Computed values

## low-density non-crystalline InGaZnO4 (mass density 5.53 g/cm³), In atom (bonded to 6 O at 2.15 to 2.32 Å), melt-quench model no. 4, without defects
r2SCAN with semicore states results
remark: such values missed their lab check, which had only other elements; a learned potential made the glass
quadrupole coupling C_Q of ¹¹⁵In: 128 MHz

## gaseous AlMe3(CO), name: carbonyltrimethylaluminium
PBE0-D3(BJ)//ωB97X-D3(BJ) results
remark: not checked against measurements
vertical ionization energy: 9.23 eV
adiabatic ionization energy: 8.44 eV
adiabatic electron affinity: 0.70 eV
anion vertical detachment energy: 1.63 eV

## the gas-phase dissociation SiH3(vinyl)⁺ → SiH3 + C2H3⁺
ωB97M-V//ωB97X-D3(BJ) results
remark: not checked against measurements
dissociation energy at 0 K: 2.87 eV

## clean β-Si3N4(0001) slab, Cl atom (bonded to Si, and to Si of the surface; Cl-Si 2.28 Å, Cl-surface Si 2.28 Å) of intact adsorbed SiCl4, at a coverage of 0.67/nm²
PBEsol ΔSCF on r2SCAN+rVV10 geometries results
remark: its lab check passed, but had no case like this; the surface is metastable, as it has a lower form; at best metastable, as a reacted form is lower
core-level Cl 2p3/2 binding energy (from the vacuum level of the adsorbate-free surface, calibrated to one measured line): 206.09 eV

## the aqueous oxidation of the Ga-P bond of Ga(OH)2(H2O)-PH2 (a cluster model of GaP) by Cl2, 3 further explicit waters, etchant at 1 mol/L, multistep oxidation
LC-ωPBE-D3(BJ)/SMD//B3LYP-D4 results
remark: this method missed its lab check; rough, as its top isn't a saddle; the metal has fewer neighbors than in many solids, so may react far more easily than its film; the metal may hold too few waters; ωB97M-V's barriers on metals are below measured ones
Gibbs energy barrier at 25 °C (largest rise from the reactants or any minimum reached first): 10.7 kJ/mol
log10 of the Eyring rate per bond in s⁻¹ (25 °C, 1 mol/L of etchant): 10.9

## •N≡Ga3 center near the interface of Al2O3 on GaN(0001), 1.1 Å into the GaN from interface 2, the N face, (000-1), of GaN against Al2O3, total charge +1, reaction: among the atoms of N-H + H on an anion, a step that breaks N-H, Al-O, Al-O, Al-O and O-H and forms N-H, Al-O, O-Al, Al-O and O-H
HSE06 results
remark: one path at one site in one model; a more direct path may be much lower; not checked against measurements
forward barrier: 0.99 eV
reverse barrier: 1.24 eV

## reaction Ti(N(CH3)2)4(g) + 2 SiH4(g) → TiSi2(s) + 4 CH3NCH2(g) + 6 H2(g)
r2SCAN+rVV10//rev-vdW-DF2 results
remark: this method missed its lab check, putting depositions too far uphill
electronic reaction energy: 5.25 eV
reaction free energy with each gas at 1 bar (200 °C): 0.16 eV
reaction free energy with each gas at 1 bar (300 °C): -0.73 eV
reaction free energy with each gas at 1 bar (400 °C): -1.64 eV

## Si3Ge:As (P-4m2, [As] = 3.8×10²⁰ cm⁻³, 3.12% of Ge sites), ordered alloy, periodically repeated neutral dopants, lattice constants fixed at the undoped r2SCAN values, no SOC
HSE06 on r2SCAN geometries results
remark: this method missed its lab check; the sampled k-points may miss some valleys
Fermi level above the valence band edge: 1.135 eV
optical effective mass of the electrons: 0.412 m_e
unscreened plasma energy: 1.12 eV

## InAs (space group F-43m) doped with 6.6×10²⁰ cm⁻³ C occupying 3.7% of the As sublattice, periodically repeated neutral impurity, at the pure host's r2SCAN+rVV10 lattice constants, SOC not included
LAK on r2SCAN geometries results
remark: not checked against measurements
number of free holes per dopant: 1

## Pca2₁ ZrO2, (001) film, biaxial strain ε = 0%, uniform switching, tetragonal pathway
PBEsol results
remark: the same calculation in r2SCAN+rVV10 missed its lab check; real films switch at far lower fields
intrinsic coercive field from the path's steepest slope (forward): 10.9 MV/cm
intrinsic coercive field from the path's steepest slope (backward): 10.6 MV/cm

## the gas-phase dissociation InH(OiPr) → InH + OiPr
B2GP-PLYP-D3(BJ)//ωB97X-D3(BJ) results
remark: not checked against measurements
bond dissociation energy at 0 K: 1.96 eV

## CH3CH* -> CH2CH* + H* on γ-TiAl(110) with Al termination
optB88-vdW//rev-vdW-DF2 results
remark: not checked against measurements
reaction energy (each species adsorbed separately): 0.05 eV

## Zr3Al3C5 [P63/mmc], r2SCAN structure
r2SCAN+SOC results
ballistic conductance per area (across the (0001) plane): 0.0347 ×10¹⁵ S/m²
ballistic conductance per area (across the (10-10) plane): 0.284 ×10¹⁵ S/m²
ballistic conductance per area (across the (11-20) plane): 0.286 ×10¹⁵ S/m²
ballistic conductance per area (across the (10-11) plane): 0.283 ×10¹⁵ S/m²

## Ge(100)(2×1) with two H atoms per dimer (one on each Ge), etch step (*Ge)2(*GeH)GeH + HBr(g) → (*Ge)2GeHBr + *GeH2 (HBr breaking the Ge-Ge dimer bond), cell area 1.28 nm²
transition-state theory on HSE06-D3(BJ)//r2SCAN+rVV10 results
remark: r2SCAN+rVV10 missed its lab check on barriers; a lower path may exist
log10 of the rate of crossing the barrier in s⁻¹ (from the gas at 1 Torr, per free site, 25 °C): -14.0
log10 of the rate of crossing the barrier in s⁻¹ (from the gas at 1 Torr, per free site, 250 °C): -6.7
log10 of the rate of crossing the barrier in s⁻¹ (from the gas at 1 Torr, per free site, 600 °C): -2.6
log10 of the rate constant of crossing the barrier in s⁻¹ (from the adsorbed state, 25 °C): -8.1
log10 of the rate constant of crossing the barrier in s⁻¹ (from the adsorbed state, 250 °C): 0.6

## GeN⁺ → N⁺ + Ge (gas phase), parent molecule: germanium mononitride
ωB97M-V//ωB97X-D3(BJ) results
remark: not checked against measurements; an atom's spin-orbit lowering may be too small
dissociation energy at 0 K: 8.80 eV

## a-InGaZnO (In:Ga:Zn = 2:1:2), H atom (neighbours Ga at 1.57 Å (which has 3 O), In at 2.38 Å (5 O); nearest O at 2.50 and 2.77 Å) at an O vacancy holding two H (charge +2; as one H on metal and a hydroxyl; the missing O was bonded to 3 In and 1 Ga; nearest metals Ga at 1.8 Å, In at 2.3 Å, In at 2.5 Å, In at 2.5 Å and Ga at 3.6 Å)
HSE06 on r2SCAN geometries results
remark: such values missed their lab check, which had only other elements; a learned potential made the glass
quadrupole coupling C_Q of ²H: 0.073 MHz
field-gradient asymmetry η: 0.04